{"compound": "amorphous InGaZnO4 quenched at 270 K/ps", "system": "O atom (bonded to 3 In and 1 Ga; 2.60 Å from the defect) at interstitial H (charge -1; as H on metal; nearest metals Ga at 1.7 Å, Ga at 1.8 Å, Ga at 2.5 Å, In at 2.8 Å and Ga at 3.2 Å)", "method": "r²SCAN", "remark": "not checked against measurements; a learned potential made the glass; usually not the lowest form at this charge; includes a lasting rearrangement of the glass; without the cell's charged background, about 0.2 eV higher per unit of positive charge; with the core hole its sign may differ", "initial-state contribution to the O 1s binding energy shift from the average over O atoms in the defect-free film [eV]": 0.45, "O 1s binding energy shift without final-state effects, relative to the same atom in the absence of the defect [eV]": 0.08}